formula; symmetry; case; functional; result
AgRuTeO6; P-31c; -; r²SCAN; "root-mean-square displacement of Ag along one axis at 0 K 0.043 Å; root-mean-square displacement of Ru along one axis at 0 K 0.033 Å; root-mean-square displacement of Te along one axis at 0 K 0.032 Å; root-mean-square displacement of O along one axis at 0 K 0.057 Å"
MoN2Zn; #194; -; r²SCAN; effective longitudinal optical phonon frequency 31 meV
NaPaRb2Te4; #10; -; r²SCAN+rVV10; "mean phonon frequency ⟨ω⟩ for Rb atoms 73 1/cm; mean phonon frequency ⟨ω⟩ for Na atoms 133 1/cm; mean phonon frequency ⟨ω⟩ for Pa atoms 100 1/cm; mean phonon frequency ⟨ω⟩ for Te atoms 88 1/cm"
BaCl4Zn; #60; at 300 K; r²SCAN+rVV10; "median mean free path of heat carriers 8.5 nm; median heat-carrier speed 1.5 km/s; median phonon lifetime (heat-carrying modes) 4.9 ps"